At the r²SCAN+rVV10 level, GaSr2 [Pnma] shows a density ρ of 3.85 g/cm3, an E_compound − E_competing phases of 31 meV per atom, a crystal binding energy relative to isolated atoms of 2.62 eV/atom and an electronic DOS g(E_F) of 0.50 per eV per atom.